Computed values

- 3C-SiC in F-43m, Zn on Si's site, charge -2, no free-carrier scattering, 1e20 defects/cm³: HSE06 (partly with r²SCAN force constants) + T-matrix and Boltzmann transport (remark: the same calculation in r2SCAN missed its lab check on dopants that give free carriers; the defect's scattering is probably a little low; may not be converged in the phonon mesh) relative decrease in lattice thermal conductivity κ_L at 300 K 54 %, 1/κ_defective − 1/κ_pristine at 300 K 2.2 m K/kW